formula; symmetry; observed; functional; energy of formation [eV/atom]
NbMn2Co4Ge; P4/mmm; -; r²SCAN; -0.2
TmLuO3; R-3; -; r²SCAN; -3.9
perovskite BaZrS3; Pnma; -; r2SCAN+rVV10; -2.2
Mg2TiTcO6; R3; -; r2SCAN+U; -2.7
GdMg3Rh3; R3c; -; GGA-PBE; -0.3
PbAl2O4; Amm2; -; GGA-PBE; -2.4
Mg3Cd3Se2S4; P-4m2; -; r2SCAN+rVV10; -1.2
LiBO2; P41212; LiBO2 (P21/c): formation enthalpy = -1019.2 kJ/mol (298.15 K); HSE; -2.5
Ce2Co3Ni; R-3m; -; GGA-PBE; -0.3
LaIrBe; P4/nmm; -; GGA-PBE; -0.5
BaBi2Te2Se2; R-3m; -; rev-vdW-DF2; -0.8
PbMnO4; I41md; -; r2SCAN+U; -1.3
Mg3NiO4; C2/c; -; r2SCAN+U; -2.6
half-Heusler TmNiSb; -; -; r²SCAN; -1.0
CaMnSi2O6; C2; CaMnSi2O6 (clinopyroxene, C2/c): formation enthalpy = -2947.2 kJ/mol (298 K); r2SCAN+U; -3.0
FeNbO4; C2/m; -; r2SCAN+rVV10; -2.4
Rb2MnTiCl6; Pmma; -; r2SCAN+U+rVV10; -2.0
FeSbO2F4; Cc; -; r2SCAN+U; -2.2
Ag2ReO4; P3m1; -; r²SCAN; -1.1
TlAg2PS4; I-42m; -; r2SCANh; -0.4
bismoclite (BiOCl); -; formation enthalpy = -366.9 kJ/mol (298.15 K); r2SCAN+rVV10; -1.5
MnFe2B; Pnma; -; r²SCAN; -0.2
GdNiSn; F-43m; -; r²SCAN; -0.6
Na3VNF5; P1; -; r2SCAN+U; -2.7
LuBi3O6; R3; -; r2SCAN+rVV10; -1.9
K2Zn(CO3)2; R-3m; -; r2SCAN+rVV10; -1.8
Sr7Se2Cl10; C2/m; -; GGA-PBE; -2.4
Dy2SeS2; Pnma; -; GGA-PBE; -2.0
cation-ordered orthorhombic ZnTiN2; -; -; r²SCAN; -1.1
Rb3As7; R3m; -; HSEsol; -0.3
KCuMn3S4; Cmme; -; r²SCAN; -1.0
PtI3Cl; Cc; -; r2SCAN+rVV10; -0.2